formula	space group	case	method	remark	result
hexagonal Ba$_{3}$Sr$_{3}$Sb$_{2}$N$_{2}$	#194	Pr atom occupying a Sr lattice site (PrSr), optimal growth conditions for forming the defect	r2SCAN+rVV10 with HSE06 band edges	-	defect formation energy ΔH$_{D}$,q (q = +1, E$_{F}$ = E$_{V}$) -0.23 eV; defect formation energy ΔH$_{D}$,q (q = 0, E$_{F}$ = E$_{V}$) 0.99 eV; defect formation energy ΔH$_{D}$,q (q = -1, E$_{F}$ = E$_{V}$) 2.69 eV
orthorhombic perovskite TbRhO$_{3}$	-	(0 1 0) facet, a half-occupied layer of Rh termination above O	DFT (r2SCAN)	4f levels left out	calculated forbidden gap width at the crystal surface 0.73 eV
ZrGeO4	I41/a	(101) surface, ending in ZrO over O, from the bulk band edges	DFT (r2SCAN)	-	EA 2.19 eV
β-NaGaO$_{2}$	-	self-trapped hole (STH)	DFT (r2SCAN)	-	polaron self-trapping energy 0.68 eV; E$_{t}$ − E$_{v}$ 1.86 eV; strain energy of the distorted lattice 1.18 eV
monoclinic GaSe	#12	-	r2SCAN+rVV10	-	vertical distance between the top and bottom atoms of a layer 3.20 Å; stacking period per layer in the parent crystal 5.22 Å; nearest atom-pair distance across the interlayer gap 3.51 Å
ScVO2(SeO3)2	P21/c	interstitial V	r2SCAN with HSE06 band edges	-	E$_{ZPL}$ (hole capture, initial charge +1) 2.53 eV; relaxation energy for hole capture in charge state +1 1.98 eV
rhombohedral BiSb$_{3}$Te$_{6}$	#166	antisite Bi on the Sb sublattice (BiSb), optimal growth conditions for forming the defect	r2SCAN+rVV10 with HSE06 band edges	-	defect formation energy ΔH$_{D}$,q (q = 0, E$_{F}$ = E$_{V}$) 0.00 eV
ScAlO3 perovskite	Pnma	O migration by the vacancy mechanism, charge: -2, path: the easiest that leads in all three directions	r2SCAN on a learned potential's paths	-	migration barrier E$_{m}$ for 3D percolation 0.91 eV
monoclinic Sn(SeO$_{3}$)$_{2}$	#14	F atom occupying an O lattice site (FO), 4e (0.28, 0.16, 0.2)	hybrid DFT (HSE06)	-	(0/+) defect level above the top of the valence band 2.52 eV; (0/+) defect level below the bottom of the conduction band 2.44 eV; (-/0) defect level above the top of the valence band 3.74 eV; (-/0) defect level below the bottom of the conduction band 1.21 eV
diamond-cubic C	-	N$_{i}$ diffusion, neutral charge state, unpaired electrons: 1	hybrid DFT (HSE06)	-	migration barrier in all three dimensions 1.93 eV
tetragonal Nb$_{2}$Ir$_{2}$InSb	#122	(1 0 1) facet, Ir termination above NbSb, from the bulk band edges	hybrid DFT (HSE06)	-	ionization potential (IP) 4.55 eV
ferroelectric orthorhombic HfO$_{2}$	-	complex of a Ti atom occupying a Hf lattice site and an O interstitial (Ti$_{Hf}$–O$_{i}$)	hybrid DFT (HSE06)	Ti_Hf–O_i(-6) may not be converged; shallow levels aren't counted	most negative stable charge state -6 e
monoclinic CH$_{3}$KO$_{4}$S	#14	-	r2SCAN+rVV10	-	E$_{exfol}$ 15.7 meV/Å²; exfoliation energy 20 meV atom⁻¹; monolayer ionization potential 5.92 eV; electron affinity (EA) of a single layer 0.21 eV
orthorhombic WCoP	#62	(0 0 1) facet, W termination above P	DFT (r2SCAN)	-	mean of the two principal surface stresses (tension positive) 2.7 N/m
orthorhombic BaAl$_{4}$S$_{7}$	#31	Si atom occupying an Al lattice site (SiAl), Wyckoff position 4b at (0.12, 0.67, 0.4)	DD-RSH-CAM	-	(-/+) defect level above the top of the valence band 3.66 eV; (-/+) defect level below the bottom of the conduction band 1.26 eV
LiTaO3	R3c	H migration by the interstitial mechanism, rhombohedral, charge +1	DFT (r2SCAN)	-	migration barrier height along [1 $\bar{1}$ $\bar{1}$] 0.54 eV; activation barrier for 3D migration (upper bound) 0.88 eV
ZrMo2O8	C2/m	Mo on Zr's site	hybrid DFT (HSE06)	-	emission linewidth at 300 K for hole capture by the +1 charge state 0.70 eV
cubic EuTl$_{3}$	#221	Tl diffusion via vacancies, path: the easiest	r2SCAN on a learned potential's paths	-	diffusion barrier 0.35 eV
AlN	-	Sn$_{i}$ diffusion, neutral charge state	RPA+ on HSE06's orbitals	r2SCAN's barrier changed by +0.33 eV from the smaller supercell to the larger, so it may not be converged in the cell's size; r2SCAN's value in the smaller cell, where this and the later corrections are taken, differs from the larger cell's by 0.35 eV; this method missed its lab check	E$_{mig}$ (within the (0 0 1) plane) 1.42 eV
tetragonal LaMgSi$_{2}$	#141	(1 0 1) facet, La termination above Mg, La and Si	DFT (r2SCAN)	-	mean of the two principal surface stresses (tension positive) 0.8 N/m
Y5Ge3O	P63/mcm	(10-10) surface, ending in Ge over Y	DFT (r2SCAN)	-	γ$_{surf}$ 1.36 J m-2
MgMoN2	P63/mmc	Li on Mg's site, in the growth that favours it most	r2SCAN with HSE06 band edges	Its formation energy is below zero at every Fermi level, so either the crystal takes up this defect in bulk, or a competing phase that would limit it isn't listed	defect formation energy ΔH$_{D}$,q (q = 0, E$_{F}$ = E$_{V}$) -0.38 eV; defect formation energy ΔH$_{D}$,q (q = -1, E$_{F}$ = E$_{V}$) -0.36 eV
tetragonal MnFeTe$_{2}$	#115	(0 0 1) facet, Te termination above MnFe	r2SCAN+rVV10	-	sphere-integrated magnetic moment of the topmost manganese atoms 3.99 Bohr magnetons; sphere-integrated magnetic moment of the topmost iron atoms 3.22 Bohr magnetons
Ba6Fe8S15	I4/m	(110) surface, ending in S over Ba, from the bulk band edges	hybrid DFT (HSE06)	-	EA 3.50 eV
tetragonal Ba$_{3}$Sn$_{2}$	#96	(0 0 1) facet, Ba termination above Sn	DFT (r2SCAN)	-	outward relaxation of surface Ba atoms relative to the slab center -0.21 Å
cubic La$_{2}$Fe$_{2}$O$_{7}$	#227	(1 1 0) facet, a half-occupied layer of O termination above a half-occupied layer of LaFe, a half-occupied layer of O and LaFeO$_{3}$	DFT (r2SCAN)	-	mean of the two principal surface stresses (tension positive) 1.1 N/m
monoclinic AgZnInTe$_{3}$	#8	Sn atom occupying an In lattice site (SnIn)	r2SCAN+rVV10 with HSE06 band edges	-	(0/+) defect level above the top of the valence band 0.65 eV; (0/+) defect level below the bottom of the conduction band 0.37 eV; (-/0) defect level above the top of the valence band 0.85 eV; (-/0) defect level below the bottom of the conduction band 0.17 eV
tetragonal YbNi$_{2}$B$_{2}$C	#139	(0 0 1) facet, B termination above 2 Ni and, on the other side, YbC termination above B	DFT (r2SCAN)	-	averaged surface energy E$_{surf}$ 2.24 J m-2; directionally averaged mean tensile surface stress f 0.2 N/m
monoclinic FeTaO$_{4}$	#13	(0 1 1) facet, O termination above Fe, from the bulk band edges	hybrid DFT (HSE06)	-	EA 3.90 eV
NaAuIn2	Cmcm	(001) surface, ending in In over In	DFT (r2SCAN)	-	WF 4.03 eV
orthorhombic IrF$_{4}$	#19	neutral vacant F site (VF), lattice site 4a (0.03 0.86 0.74), μ_F at the F-rich limit	DFT (r2SCAN)	Another defect let the crystal relax to a form that is 10 meV per atom lower, so the crystal is unstable at 0 K, and these numbers are for the undistorted form	defect formation energy 3.15 eV
BaMg3TiN4	Cm	Al on Ti's site	r2SCAN with HSE06 band edges	further charges may be stable	(-/0) defect level above the top of the valence band 0.46 eV; (-/0) defect level below the bottom of the conduction band 2.87 eV